Calculated properties

One impact of a neutral 15 eV Ar atom on GaN(0001) with three Cl for every four top Ga atoms (normal incidence, aimed 0.1 Å from the highest atom (Cl), path passing 0.13 Å from Cl 2.1 Å above the top and 0.40 Å from Ga at the top, slab at 0 K) was studied in r2SCAN molecular dynamics (remark: the total energy wasn't well conserved; one trajectory, not a mean), where its total kinetic energy of the atoms remaining at the end of the 337 fs trajectory equals 5.44 eV, its change in potential energy ΔU at the end of the trajectory, t = 337 fs equals 5.35 eV and its energy dissipated by the damping representing the surrounding solid by the end of the 337 fs run equals 2.48 eV.

One impact of a neutral 50 eV Ar atom on fluorinated (-111)-oriented surface of monoclinic-phase HfO2 with fluorine at 18.3 atoms per square nanometre (incident at 75° from the normal, on a line that passes 0.66 Å from F 1.8 Å above the top and 1.29 Å from F 1.0 Å above the top, slab at 0 K) was studied in r2SCAN molecular dynamics (remark: one trajectory, not a mean), where its total kinetic energy of the atoms remaining at the end of the 406 fs trajectory equals 5.77 eV, its change in potential energy ΔU at the end of the trajectory, t = 406 fs equals 6.67 eV and its energy dissipated by the damping representing the surrounding solid by the end of the 406 fs run equals 8.59 eV.